First-principles data

r2SCAN meta-GGA run on tetragonal Ta₂Ru₃In (space group P4/mmm, #123) finished: mean imaginary dielectric constant ε₂ due to interband transitions at wavelengths of 800 to 2500 nm = 20
r2SCAN meta-GGA run on tetragonal La₂RuAu (space group P4/mmm, #123) finished: N(E_F) = 0.76 per eV per atom
r2SCAN meta-GGA run on tetragonal Sr₃RhTiO₇ (space group I4mm, #107) finished: ΔE_f = -2.72 eV per atom
r2SCAN meta-GGA run on La6Rh3Au (space group P21/m) finished: product of resistivity and electron mean free path along the least favourable axis = 56.5 ×10⁻¹⁶ Ω m²